Computed values

r²SCAN gives interstitial Au in amorphous La2O3 (charge state +1, averaged over the lowest-energy site in each cell) (remark: this method missed its lab check; a learned potential made the glass) a NN distance around Au of 1.99 angstrom.
r²SCAN predicts that Au_Si at a 60-degree perfect dislocation in Si (space group Fd-3m, no. 227) (Burgers vector 1/2⟨110⟩, line along ⟨110⟩, glide plane (111), core structure: glide set, with a 5/7 ring and its core atoms paired along the line, one defect per 15.4 Å of line) has a nearest-neighbour distance of Au in the bulk, charge state 0 of 2.42 angstrom, a Löwdin charge of Au in the bulk, charge state 0 of 0.69 e, a local magnetic moment of Au in the bulk host, charge state 0 (Hirshfeld partitioning) of 0.56 μB and a bulk defect relaxation volume (q = 0) of 3.2 Å^3.
PBEsol predicts that substitutional Au on the W site at the 1/2⟨111⟩ screw dislocation in W (space group Im-3m, no. 229) (Burgers vector b = 1/2⟨111⟩, ξ = ⟨111⟩, linear defect density of 1 per 8.2 Å) has an Au nearest-neighbour distance in bulk of 2.77 angstrom and a Löwdin charge of Au in the bulk of 0.66 e.
r²SCAN predicts that an extra Au atom in amorphous Si3N4 (charge +2, mean over cells' lowest sites) (remark: this method missed its lab check; a learned potential made the glass; charge or spin leaves the guest in some cells; the guest binds to a flaw of the glass in some cells) has a NN distance around Au of 2.04 angstrom.